First-principles data

crystal; case; method; remark; result
Ge(100)-(2×1) with SH-Ge-Ge-H dimers, all oriented the same way along the row; reaction S-H* + SiMe3(NMe2) → S-SiMe3* + HNMe2 (first ligand exchange), 1.28 nm² cell; ωB97M-V//r2SCAN+rVV10 with a CCSD(T) cluster correction; "r2SCAN+rVV10 missed its lab check on barriers; a barrierless path may exist; a lower path may exist; the saddle covers only part of the step"; "activation barrier (from an intermediate) 0.66 eV; transition-state energy (relative to the separated reactants) 0.00 eV; reverse barrier (from the adsorbed products) 0.84 eV; overall barrier (largest rise from any state to a later one, desorption included) 0.66 eV"
amorphous In-Ga-Zn-O (In:Ga:Zn = 3:2:1); "In atom (with a share of the trapped electrons; neighbours O at 2.08, 2.20 and 2.32 Å; nearest metal In at 3.14 Å; 1.65 Å from the defect) at an O vacancy (charge 0; the missing O was bonded to 2 In and 1 Ga; nearest metals In at 1.7 Å, In at 1.8 Å, Ga at 2.4 Å, In at 3.0 Å and Ga at 3.4 Å)"; LAK on r2SCAN geometries; "such values missed their lab check, which had only other elements; a learned potential made the glass"; "quadrupole coupling C_Q of ¹¹⁵In -350 MHz; field-gradient asymmetry η 0.85"
Y-doped ZnO (P63mc, 6.25% of Zn sites substituted, 2.6×10²¹ cm⁻³); periodic array of neutral dopants, at the undoped r2SCAN lattice, no spin-orbit coupling; TASK on r2SCAN geometries; not checked against measurements; "shift of the valence band edge on doping (aligned at the host's cores) 0.017 eV; spectral weight kept by the valence band edge 76 %; share of the valence band edge on Y 0.1 %; shift of the conduction band edge on doping (aligned at the host's cores) -0.067 eV; spectral weight kept by the conduction band edge 92 %; share of the conduction band edge on Y 3.5 %"
a-SiO₂ slab with 4.1 surface OH per nm²; "MoO2Cl2 adsorbed on a full inhibitor layer of pyridine (bound by pyridine → pyridine*; 2.1 per nm²), 1.45 nm² cell"; transition-state theory on optB88-vdW//r2SCAN+rVV10; "not checked against measurements; one patch of a glass that a learned potential made; the slab has a lower form; with estimated vibrations"; "Arrhenius activation energy of molecular desorption (400 °C) 1.02 eV; log10 of the rate constant of molecular desorption in s⁻¹ (250 °C) 7.4; log10 of the rate constant of molecular desorption in s⁻¹ (400 °C) 9.6; log10 of the rate constant of molecular desorption in s⁻¹ (550 °C) 11.0"